Calculated properties

With DFT (PBE), we obtain for the point defect Pb_In (site 1 of 3) in SnIn7Au4 in P-43m (sublattice concentration 1/14) a length of lattice vector a of 6.737 Å, an average distance from the dopant site to its 4 nearest neighbors of 2.980 Å and a relative change in volume per atom of 1.347 %.